DFT (r2SCAN) predicts that the B impurity in a Σ3 [1-10](112) symmetric tilt boundary of FCC Rh (interstitial solute, N/A = 1.41 nm⁻²) has a minimum B-Rh distance of 2.08 Å, a q_Bader(B solute) of 0.20 e and an extra boundary-normal displacement of the grains compared with the clean boundary (positive = expansion) of 0.07 Å.